compound	space group	system	theory	remark	result
bare, unpassivated (-111) surface of the monoclinic polymorph of HfO₂	-	surface Hf atom (bonded to 6 O, and to F of the adsorbate; 1.1 Å below the adsorbate-free surface's top heavy atom) beside intact adsorbed CHF3, coverage 0.76 per nm²	HSE06 ΔSCF on r²SCAN+rVV10 geometries	its lab check passed, but had no case like this; less sure for a transition metal in a compound	Hf 4f7/2 binding energy shift relative to the substrate peak 0.33 eV
HfZrO4	Pc	La on Hf's site next to Ti on Hf's site, polar orthorhombic phase, Hf and Zr in alternate (001) planes, charge 0, spin 1/2, about C1 symmetry, nucleus: O with 1 Ti at 1.86 Å, 1 Zr at 2.24 Å and 1 La at 2.60 Å, 2.23 Å from the atom with the most spin	DFT-HSE06	a lower, rearranged state exists	¹⁷O A_iso -48.8 MHz; axial component of the ¹⁷O hyperfine tensor, (A∥ − A_iso)/2 -56.6 MHz; ¹⁷O quadrupole coupling constant -5.15 MHz; η 0.70; integrated spin magnetization in the atom's Voronoi volume 0.355 electrons; integrated s spin density inside the atomic PAW sphere 0.008 electrons
aqueous [Hg(C2H8N2)2]²⁺	-	roughly tetrahedral, singlet, ligand bound by 4 amine N; ligand, in any protonation state: ethylenediamine	ωB97M-V/SMD//B3LYP-D4 with no outer waters	-	energy of the highest occupied molecular orbital -10.233 eV; E(LUMO) (may correspond to a diffuse state) 0.367 eV; implicit solvation energy -769.8 kJ mol⁻¹; μ (center-of-mass origin) 0.09 D
amorphous SnO2	-	one He atom, at one cell's lowest site, centred 1.52 Å from the nearest atom of the undisturbed glass, closest contact He to O 2.33 Å	r²SCAN on r²SCAN+rVV10 geometries	not checked against measurements; a learned potential made the glass; bonds of the glass change	incorporation energy E_inc (free-gas reference, negative means bound) 0.40 eV
SiClCH₃(ads) → SiCH₃(ads) + Cl(ads) on CoSi₂(110) with mixed Co/Si termination	-	-	harmonic transition-state theory on rev-vdW-DF2	this method missed its lab check on barriers	lg(k_fwd/s⁻¹) at 200 °C 10.1; lg(k_fwd/s⁻¹) at 300 °C 10.6; lg(k_fwd/s⁻¹) at 400 °C 10.9; log10 of the reverse rate constant in s⁻¹ at 300 °C, per site at unit coverages 7.0
(001)-oriented polar orthorhombic HfO₂ (space group Pca2_1) between short-circuited titanium-terminated TiN(111) electrodes	-	8 cation planes thick, rock-salt TiN strained to fit the film, abrupt single-domain model, polarization counted from cubic fluorite, with 1 O added for each outermost cation at its top interface, at the top electrode	PBEsol with a finer k-mesh on r²SCAN+rVV10 geometries	the same calculation in r2SCAN+rVV10 missed its lab check; includes any change in the interface's bonding	change in the interfacial barrier EC − EF on ferroelectric switching (P away from minus toward the electrode) 0.62 eV
surface-hydroxylated bixbyite-structured In₂O₃(111) bearing 3.4 bridge-bonded OH per nm²	-	surface In atom (bonded to 5 O, and to F of the adsorbate; 1.4 Å below the adsorbate-free surface's top heavy atom; one of 2 alike) beside reacted MoF6 (split into F5MoO (with O from the slab, on In) and F (on In)), coverage 0.56 per nm²	r²SCAN+rVV10	other products may be lower	shortest In-O bond distance 2.12 Å; max. In-O bond distance 2.25 Å; In–F(ads) bond length 2.19 Å
layer of (100)-oriented o-Hf₀.₅Zr₀.₅O₂ with an amorphous SiO₂ underlayer	-	added N atom (bonded to 1 Zr at 1.95 Å and 2 Hf at 2.00 to 2.59 Å; 0.8 Å into the orthorhombic Hf0.5Zr0.5O2 from the interface) at an O vacancy with added N (charge -1; 0.8 Å into the orthorhombic Hf0.5Zr0.5O2 from the interface) in a stack	PBEsol ΔSCF on HSE06 geometries	atoms' shifts narrowly missed their lab check; one small model of the interface; the alloy is an ordered stand-in	core-level N 1s binding energy (from the valence band maximum of orthorhombic Hf0.5Zr0.5O2, calibrated to one measured line) 393.13 eV
AlN(0001), with three F for every four top Al atoms	-	surface F atom (bonded to Al; 0.1 Å below the adsorbate-free surface's top heavy atom; one of 4 alike) beside intact adsorbed BCl3, coverage 1.00 per nm²	PBEsol ΔSCF on r²SCAN+rVV10 geometries	its lab check passed, but had no case like this; the slab has an unscreened polarization field; the slab's own field lowers the top's lines by roughly 0.55 eV against the substrate's; a bond of the surface opens	F 1s binding energy (referenced to the vacuum level of the adsorbate-free surface, calibrated to one measured line) 690.12 eV
bare InP(110)	-	band of the torsion of CH3 bonded to N (mixed with the skeletal bend at N bonded to two C and In; skeletal bend at In bonded to N and three P; one mode per cell) at the reacting site after the step SiMe3(NMe2) → SiMe3* + NMe2*, 1.5 nm² cell	rev-vdW-DF2	the product may have lower forms	harmonic wavenumber 301 1/cm
amorphous In-Ga-Zn-O (In:Ga:Zn = 1:3:6)	-	O atom (bonded to 1 In and 2 Ga; 3.82 Å from the defect) at an O vacancy holding one H (charge +1; as H on metal; the missing O was bonded to 1 Ga and 3 Zn; nearest metals Zn at 1.6 Å, Ga at 2.3 Å, Zn at 2.5 Å, Ga at 3.0 Å and Zn at 3.2 Å)	LAK on r²SCAN geometries	such values missed their lab check; a learned potential made the glass	¹⁷O C_Q 4.50 MHz
amorphous Al₂O₃ film on amorphous SiO₂	-	O atom (bonded to 2 Si at 1.61 to 1.62 Å with an angle of 122°; 3.4 Å from the defect's centre; 1.7 Å into the amorphous SiO2 from the interface) at interstitial H (charge -1; 3.8 Å into the amorphous SiO2 from the interface) in a stack	DFT-HSE06	one small model of the interface; atoms move off their sites	ground-state intrinsic atomic orbital (IAO) charge on the oxygen atom -0.91 e
TaN	P-6m2	Hf on Ta's site	DFT-r2SCAN	not checked against measurements	Hf impurity formation energy, referenced to bulk Hf and bulk Ta -0.35 eV
monoclinic gallium(III) oxide	-	lithium-vacancy pair (Li_Ga–V_O), charge 0, on the O site with 3 Ga at 1.84 to 1.94 Å and the Ga site with 4 O at 1.84 to 1.87 Å, atom: O with 2 Ga at 1.78 to 1.85 Å and 1 Li at 1.79 Å, 1.8 Å from the defect	r²SCAN ΔSCF	such values missed their lab check	O 1s XPS chemical shift vs. the equivalent site in the defect-free crystal -1.30 eV; ΔEB(O 1s) relative to the perfect-crystal O site average -1.18 eV; O 1s BE shift due to initial-state effects, relative to the same lattice site in the pristine bulk -1.37 eV; screening contribution to the O 1s binding-energy shift with respect to the corresponding site in the pristine crystal 0.07 eV
a shorted capacitor of wurtzite Ga0.67Sc0.33N (0001) between CoAl(110) electrodes	-	8 cation planes thick, ordered alloy with zigzag chains of the rarer cation, CsCl-type CoAl strained to fit the film, abrupt single-domain model	r²SCAN+rVV10	the same calculation in HSE06 missed its lab check; the electrode is strained by up to 6.6%	Schottky barrier for electrons ΦBn (P away from the contact) 1.19 eV; electron barrier height for polarization directed toward the interface 1.99 eV; p-type Schottky barrier with polarisation pointing away from the interface 2.30 eV; EF − EV at the interface that the polarisation points towards 1.50 eV
W	Pm-3n	Re migration by the vacancy mechanism, on W's site, paired with a vacancy of W	DFT-r2SCAN	this method missed its lab check on differences between solutes	Q with thermal equilibrium vacancies 6.91 eV; activation energy of diffusion at a fixed vacancy concentration 3.15 eV
amorphous In-Ga-Zn oxide (In:Ga:Zn = 1:3:2)	-	Ga atom (bonded to 4 O; 2.88 Å from the defect) at an O vacancy (charge 0; the missing O was bonded to 2 Ga and 1 Zn; nearest metals Ga at 1.5 Å, Ga at 1.5 Å, Zn at 2.0 Å, Ga at 2.9 Å and Zn at 3.5 Å)	LAK on r²SCAN geometries	such values missed their lab check; a learned potential made the glass	⁷¹Ga quadrupole coupling C_Q (eQV_zz/h) 23.7 MHz
NH₂ adsorbed on the MeCp-precovered Ru(0001) surface (1.9 MeCp/nm²)	-	1.59 nm² cell	r²SCAN+rVV10//rev-vdW-DF2	the same calculation in rev-vdW-DF2 missed its lab check on clean surfaces	ΔE_form (ref. NH₃(g) and H₂(g)) -0.62 eV
Ga-Zn-O in the amorphous phase (Ga:Zn at. ratio 1:5)	-	O atom (neighbours Zn at 1.94 Å (which has 4 O), Zn at 1.95 Å (3 O), Zn at 2.00 Å (4 O), Zn at 2.09 Å (5 O); 3.69 Å from the defect) at an O vacancy holding one H (charge 0; as H on metal; the missing O was bonded to 5 Zn; nearest metals Zn at 2.0 Å, Zn at 2.2 Å, Zn at 2.2 Å, Zn at 2.4 Å and Zn at 2.5 Å)	LAK on r²SCAN geometries	not checked against measurements; a learned potential made the glass; it may ionize in a larger cell; this form is never the stable one in HSE06	one-third of the trace of the ¹⁷O hyperfine tensor -69.1 MHz; ¹⁷O HFC tensor principal value of least magnitude -59.8 MHz; intermediate-magnitude principal value of the ¹⁷O hyperfine tensor -59.9 MHz; largest-magnitude principal value of the ¹⁷O hyperfine tensor -87.8 MHz
third intermediate in the aqueous cleavage of the Si-N bond of Si(CH2SiH3)(OH)2-NHSiH3 (a cluster model of SiCN) by F⁻ with NH4⁺	-	3 further explicit waters, etchant at 1 mol/L, its parts already together, associative path; at this point: adduct	B3LYP-D4/C-PCM	-	Si–N distance to the leaving group 2.173 Å; length of the new Si-F bond 1.751 Å; angle subtended at the central atom by the added group and the leaving group 174 deg
HfSi2	Cmcm	free-standing 1.89 nm thick (110) film, 32 atomic layers, both faces Si-terminated and cut 0.38 Å above the next Si layer	DFT-r2SCAN	this method missed its lab check on elements' work functions	work function 4.93 eV
Si₃N₄(0001) (β phase, NH₂: 6.0 nm⁻², NH: 6.0 nm⁻²)	-	C atom (in C4H12N2Sb; bonded to 3 H and N; one of 4 alike) of the adsorbed product of the step N-H* + Sb(NMe2)3 → N-Sb(NMe2)2* + HNMe2, coverage 0.67 per nm²	HSE06 ΔSCF on r²SCAN+rVV10 geometries	its lab check passed, but had no case like this; the product may have lower forms; less sure, as electrons probably drifted into a level that the hole pulls down	C 1s binding energy (referenced to the vacuum level of the adsorbate-free surface, calibrated to one measured line) 289.72 eV
reaction Si2Cl6* → 2 SiCl3* on Co/Si-terminated CoSi(100) precovered with 0.6 iPr-dad per nm²	-	1.56 nm² cell, iPr-dad: 1,4-diisopropyl-1,4-diazabutadiene	harmonic transition-state theory on r²SCAN+rVV10//rev-vdW-DF2	the same calculation in rev-vdW-DF2 missed its lab check on clean surfaces' barriers; an adsorbed state may be short-lived; the saddle is mainly another motion than the bond's breaking; the slab's lower magnetic state isn't used; may be too fast, as any rise to the separated fragments isn't counted; further bonds break past the saddle	lg(k_fwd/s⁻¹) at 200 °C 10.4; lg(k_fwd/s⁻¹) at 300 °C 10.9; lg(k_fwd/s⁻¹) at 400 °C 11.3
C	Fd-3m	B on C's site next to Si on C's site, charge +1, C3v symmetry, atom: the defect's B, with 3 C and 1 Si as neighbours	DFT-r2SCAN	-	single-atom spring constant k_max along the stiffest direction with all other atoms clamped 42.9 eV/Å²; on-site IFC (intermediate axis, other atoms fixed) 42.4 eV/Å²; on-site force constant along the softest direction (all other atoms fixed) 27.4 eV/Å²
gallium phosphide	-	substitutional selenium impurity at the phosphorus site (Se_P)	DD-RSH-CAM	this method missed its lab check	maximum stable charge state 1 e; lowest thermodynamically stable charge state 0.00 e
(Be, Zr) co-doped layered hexagonal GaN with 25% Be and 25% Zr on the cation sites, layers held flat	-	stress-free, one quasi-random Ga24Be12Zr12N48 cell	r²SCAN+rVV10	not checked against measurements	energy above the wurtzite phase 221.6 meV per formula unit
CaF2	Fm-3m	Be on Ca's site	r²SCAN with HSE06 band edges	the host's gap may be too narrow	ε(2−/0) − Ev 8.97 eV; Ec − ε(2−/0) 0.47 eV
Al(CH₃CH(CH₂)CH₃)2(Me-amd)* on Al–Ni-terminated NiAl(110)	-	Me-amd: N,N'-dimethylacetamidinate	rev-vdW-DF2	this method missed its lab check on binding energies	adsorption free energy in the harmonic approximation at 200 °C and 10 Pa 0.15 eV
cubic molybdenum	Im-3m, #229	Mg_Mo + O_i defect complex, 108-site supercell, 2.20 Å apart, sharing 4 host neighbours, O beside 5 Mo	DFT-r2SCAN	-	V_rel(pair) − ΣV_rel(isolated defects) -0.2 Å^3; maximum displacement d_max of the host atoms 0.37 Å; Mg Bader charge 1.53 e; nearest Mg–Mo separation 2.80 Å; off-centre shift of magnesium relative to its lattice site 0.04 Å; O Bader charge -1.32 e
layered hexagonal (held flat) AlN with Zn on 16.7% of the cation sites and Ti on 16.7% of the cation sites	-	clamped to the wurtzite phase's (0001) plane at -3% biaxial strain, one quasi-random Al32Zn8Ti8N48 cell	DFT-r2SCAN	not checked against measurements	ΔE relative to the wurtzite film 563.6 meV per formula unit
Ga-Zn-O in the amorphous phase (Ga:Zn at. ratio 5:1)	-	O atom (neighbours Ga at 1.83 Å (which has 4 O), Ga at 1.91 Å (5 O), Zn at 2.03 Å (5 O)), defect-free, quenched sample 6, 1 eV broadening, energy scale calibrated to ZnO's measured peak	LAK with a full core hole on r²SCAN geometries	not checked against measurements; a learned potential made the glass	O K-edge absorption cross section at the 1st of 3 peaks 1.17 Mb; O K-edge XAS peak cross-section (peak 2 of 3) 0.69 Mb; photoabsorption cross-section σ at the 3rd of 3 O K-edge peaks 0.49 Mb
bare Pd(111)	-	ordered monolayer of the amine C18H39N (R-NH2 → RNH2*, R = octadecyl), 4.36 molecules per nm², 2 per cell	optB88-vdW on rev-vdW-DF2 geometries	this kind of calculation missed its lab check; r2SCAN+rVV10's magnetism here may be an artefact; such changes were mostly too negative; noisy by about 0.05 eV	work function change upon coating -2.97 eV